DFT results

crystal & space group & case & experiment & functional & result \\
\hline
Pt2AgCu5 & Cmmm & +1.5% biaxial strain in the (010) plane & - & GGA-PBE & atomic volume 13.8 A^3/atom \\
silicon-I & - & - & smallest direct gap = 3.34 eV (at zone centre) & GGA-PBE & theoretical lowest direct bandgap 2.548 eV \\